Crystal  Symmetry  Functional  Result
orthorhombic AlCo3Fe2  Cmmm  DFT-r2SCAN  elongation of the Wulff shape 1.01; Wulff shape flatness 1.05; Wulff-shape surface energy Σγ_hkl A_hkl/ΣA_hkl 2.64 J m-2; formation energy E_f of 5 nm NPs -0.082 eV atom⁻¹; Wulff shape sphericity Ψ 0.94
Cu2ZrTe3  C2/m  r2SCAN+rVV10  elongation of the Wulff shape 1.37; Wulff shape flatness 1.48; Wulff area fraction of the main facet family 35 %; Wulff-shape surface energy Σγ_hkl A_hkl/ΣA_hkl 0.464 J m-2; formation energy E_f of 5 nm NPs -0.494 eV atom⁻¹; Wulff shape sphericity Ψ 0.85